DFT results

At the ωB97X-D3(BJ) level, gaseous GaMe(vinyl) (name: methyl(vinyl)gallium) shows a zero-point energy correction of 2.098 eV.

At the ωB97X-D3(BJ) level, gaseous MoBr(CO) (name: bromo(carbonyl)molybdenum) shows a zero-point energy correction of 0.223 eV, a lowest harmonic vibrational frequency of 53 cm-1 and an ω_max (harmonic) of 2141 cm-1.

At the ωB97X-D3(BJ) level, gaseous HfBr3⁺ (singlet, cation of: hafnium tribromide) shows a zero-point energy correction of 0.070 eV.

According to ωB97X-D3(BJ), gaseous Nb(OEt) (name: ethoxoniobium) has a zero-point energy correction of 1.900 eV.

At the ωB97X-D3(BJ) level, gaseous AuI2⁻ (singlet, anion of: gold diiodide) shows a zero-point energy correction of 0.030 eV.

At the ωB97X-D3(BJ) level, gaseous TiOI2⁺ (doublet, rearranged, cation of: diiodooxotitanium) shows a zero-point energy correction of 0.133 eV.

According to ωB97X-D3(BJ), gaseous B(vinyl)⁻ (doublet, anion of: vinylboron) has a zero-point energy correction of 1.079 eV, a lowest harmonic vibrational frequency of 278 cm-1 and an ω_max (harmonic) of 3202 cm-1.

At the ωB97X-D3(BJ) level, gaseous RhCl(CO)3 (name: tricarbonylchlororhodium) shows a zero-point energy correction of 0.714 eV, a lowest harmonic vibrational frequency of 50 cm-1 and an ω_max (harmonic) of 2278 cm-1.